WC predicts that BaSrNb2O6 in Fm-3m (remark: doubtful: it includes the strain energy of another functional's geometry) has a ΔH_mix relative to BaNbO3 (Pm-3m) and SrNbO3 (Pm-3m) of 3.096 meV per atom. SevenNet-0 (machine-learned potential) gives VGa in P21/m (remark: doubtful: the cells may differ in a second way, such as a distortion that only some of them made, so their differences needn't come from the stated change) a highest Γ-point phonon frequency of the simulation cell of 236.5 cm-1. PBEsol+SOC gives aluminum antimonide (AlSb) (biaxially strained by +2% in the (111) plane) a strain energy of 8.004 meV per atom and a mean biaxial stress (tension positive) of 2.153 GPa. rMS-RPBEl gives Pt5Al3 in Cmmm a DOS within ~0.2 eV of EF of 0.312 states/eV per atom. SevenNet-0 (machine-learned potential) gives La2HfZrN2O4 in C2 a formation enthalpy of -2.82 eV/atom. PBEsol gives BaCu2Si in P63/mmc a DOS within ~0.2 eV of EF of 0.401 states/eV per atom, a Voigt–Reuss–Hill shear modulus of 27.74 GPa, an E_Hill of 72.90 GPa, an elastic stiffness c11 of 153.1 GPa, an elastic stiffness c12 of 56.77 GPa and an elastic stiffness c13 of 22.57 GPa. LDA gives In3Al4P4Sb3 in R3m a volume of 25.3 Å³ per atom. PBEsol gives Ti2TaRe3 in P3m1 a lowest zone-center optical phonon frequency (negative if imaginary) of 130.4 cm-1, a basal-plane ρe-ph at 300 K of 11.96 uOhm cm, a phonon contribution to the c-axis resistivity at 300 K of 12.31 uOhm cm, an e-ph coupling constant of 0.274 and a mean free path of electrons at 300 K of 9.966 nm. M06-2X gives AlB2N3 in P3m1 a theoretical min. direct gap of 8.781 eV. PET-OMAD-S (machine-learned potential) predicts that SrIn2H2 in P-3m1 has a volume of 18.7 Å³ per atom. r²SCAN predicts that Hf2ScN in P63/mmc (same cell size and shape as Hf2InN) (remark: without LO-TO splitting) has a top zone-centre optical mode of 494 cm-1. MACE-MPA-0 (machine-learned potential) predicts that Cu2SiO4 in I-42d has a formation enthalpy of -1.51 eV/atom.